First-principles data

Ta3Au2 [I4/mmm], (001) surface, 22.8 Å film
functional: HSE06
DOS within ~0.2 eV of EF: 0.568 states/eV per atom